## monoclinic AgZnAsS3 in Cc, No. 9
r2SCAN results
vib. free energy (50 K): 33 meV/atom
vib. free energy (100 K): 28 meV/atom
vib. free energy (200 K): 8 meV/atom
vib. free energy (298 K): -23 meV/atom
vib. free energy (600 K): -160 meV/atom
vib. free energy (1000 K): -401 meV/atom

## rhombohedral FeGaF6 in R-3, No. 148
r2SCAN+U results
vib. free energy (50 K): 57 meV/atom
vib. free energy (100 K): 55 meV/atom
vib. free energy (200 K): 45 meV/atom
vib. free energy (298 K): 27 meV/atom
vib. free energy (600 K): -67 meV/atom
vib. free energy (1000 K): -249 meV/atom

## cubic Mn5GaSe8 in F-43m, No. 216
r2SCAN results
vib. free energy (50 K): 26 meV/atom
vib. free energy (100 K): 21 meV/atom
vib. free energy (200 K): -1 meV/atom
vib. free energy (298 K): -34 meV/atom
vib. free energy (600 K): -180 meV/atom
vib. free energy (1000 K): -433 meV/atom

## tetragonal EuFe4Al8 in I4/mmm, No. 139
r2SCAN results
vib. free energy (50 K): 44 meV/atom
vib. free energy (100 K): 43 meV/atom
vib. free energy (200 K): 31 meV/atom
vib. free energy (298 K): 10 meV/atom
vib. free energy (600 K): -95 meV/atom
vib. free energy (1000 K): -292 meV/atom

## A15 Nb3Bi
r2SCAN results
vib. free energy (50 K): 29 meV/atom
vib. free energy (100 K): 25 meV/atom
vib. free energy (200 K): 6 meV/atom
vib. free energy (298 K): -24 meV/atom
vib. free energy (600 K): -160 meV/atom
vib. free energy (1000 K): -400 meV/atom

## trigonal Ba3Ta2MoO9 in P-3m1, No. 164
r2SCAN+U results
vib. free energy (50 K): 56 meV/atom
vib. free energy (100 K): 54 meV/atom
vib. free energy (200 K): 42 meV/atom
vib. free energy (298 K): 22 meV/atom
vib. free energy (600 K): -78 meV/atom
vib. free energy (1000 K): -266 meV/atom

## triclinic LaNiO2(O2) in P-1, No. 2
r2SCAN+U results
vib. free energy (50 K): 65 meV/atom
vib. free energy (100 K): 63 meV/atom
vib. free energy (200 K): 53 meV/atom
vib. free energy (298 K): 35 meV/atom
vib. free energy (600 K): -56 meV/atom
vib. free energy (1000 K): -231 meV/atom

## rhombohedral Ba3WO6 (tribarium tungstate) in R-3, No. 148
r2SCAN results
vib. free energy (50 K): 51 meV/atom
vib. free energy (100 K): 48 meV/atom
vib. free energy (200 K): 33 meV/atom
vib. free energy (298 K): 10 meV/atom
vib. free energy (600 K): -101 meV/atom
vib. free energy (1000 K): -305 meV/atom

## cubic PtSnSe in P213, No. 198
r2SCAN results
vib. free energy (50 K): 27 meV/atom
vib. free energy (100 K): 23 meV/atom
vib. free energy (200 K): 2 meV/atom
vib. free energy (298 K): -29 meV/atom
vib. free energy (600 K): -170 meV/atom
vib. free energy (1000 K): -417 meV/atom

## Sr3Ni2O6 in R-3c
r2SCAN+U results
vib. free energy (50 K): 58 meV/atom
vib. free energy (100 K): 56 meV/atom
vib. free energy (200 K): 46 meV/atom
vib. free energy (298 K): 28 meV/atom
vib. free energy (600 K): -65 meV/atom
vib. free energy (1000 K): -244 meV/atom

## rhombohedral SmZnPO in R-3m, No. 166
r2SCAN results
vib. free energy (50 K): 44 meV/atom
vib. free energy (100 K): 41 meV/atom
vib. free energy (200 K): 26 meV/atom
vib. free energy (298 K): 3 meV/atom
vib. free energy (600 K): -111 meV/atom
vib. free energy (1000 K): -320 meV/atom

## cubic TlPd3O4 in Fm-3m, No. 225
r2SCAN results
vib. free energy (50 K): 62 meV/atom
vib. free energy (100 K): 59 meV/atom
vib. free energy (200 K): 46 meV/atom
vib. free energy (298 K): 25 meV/atom
vib. free energy (600 K): -74 meV/atom
vib. free energy (1000 K): -261 meV/atom

## monoclinic Ba2ZnSi2S7 in C2/c, No. 15
r2SCAN+rVV10 results
vib. free energy (50 K): 43 meV/atom
vib. free energy (100 K): 39 meV/atom
vib. free energy (200 K): 22 meV/atom
vib. free energy (298 K): -4 meV/atom
vib. free energy (600 K): -126 meV/atom
vib. free energy (1000 K): -345 meV/atom

## orthorhombic La2ZnO4 in Pnma, No. 62
r2SCAN results
vib. free energy (50 K): 50 meV/atom
vib. free energy (100 K): 48 meV/atom
vib. free energy (200 K): 34 meV/atom
vib. free energy (298 K): 12 meV/atom
vib. free energy (600 K): -95 meV/atom
vib. free energy (1000 K): -295 meV/atom

## rhombohedral Ca6P3N in R-3, No. 148
r2SCAN+rVV10 results
vib. free energy (50 K): 39 meV/atom
vib. free energy (100 K): 37 meV/atom
vib. free energy (200 K): 22 meV/atom
vib. free energy (298 K): -2 meV/atom
vib. free energy (600 K): -119 meV/atom
vib. free energy (1000 K): -332 meV/atom

## tetragonal MgInVO4 in P4122, No. 91
r2SCAN+U results
vib. free energy (50 K): 69 meV/atom
vib. free energy (100 K): 68 meV/atom
vib. free energy (200 K): 61 meV/atom
vib. free energy (298 K): 47 meV/atom
vib. free energy (600 K): -32 meV/atom
vib. free energy (1000 K): -192 meV/atom